We ran r²SCAN with HSE06 band edges on largely disordered CdTc in contact with amorphous HfSiO₄, interfacial oxygen 2 nm⁻² (remark: a learned potential made the glass; doubtful) and found that its Schottky barrier to the valence band is 4.032 eV.
We ran r²SCAN+rVV10 on monolayer GaTe on Nb2CS2 and found that its unrelaxed separation energy per unit area is 0.272 J/m², its interlayer distance is 3.446 Å, its WF of the contact is 5.941 eV and its vacuum level (VL) shift due to the added sheet is -0.678 eV.
When rhombohedral AgScO₂ (011̄2) deposited on cubic Si (110) is calculated with r²SCAN+rVV10, the separation work is 2.05 J/m², the minimum atom–atom distance between film and substrate is 1.67 Å and the potential step due to the interface dipole is -1.65 eV.
We ran r²SCAN with HSE06 band edges on Hf₂Si deposited on Si (001), with Te segregation (remark: this method failed its lab check) and found that its Schottky barrier to the conduction band is 0.29 eV and its Schottky barrier to the valence band is 0.83 eV.